Computed values

1. SnCsSb (P6_3mc), (11-20) face, 9.0 Å film: SCAN+rVV10 calculated energy gap 0.62 eV
2. anti-bixbyite trizinc dinitride, Cd_Zn center, 1 in 24: DFT-PBEsol energy of substitution 1.06 eV
3. Nb5Se4 (I4/m), Hf_Nb center (12-fold site), 1 in 15: GFN1-xTB (tight binding) electronic DOS in a window of about ±0.4 eV centered on the Fermi energy 1.482 states/eV per atom
4. Ga4PdIr3Y2 (P-4m2), Pd_Ir⁰ center (4-fold site), 30-atom cell: DFT (LDA) electronic DOS in a window of about ±0.4 eV centered on the Fermi energy 0.582 states/eV per atom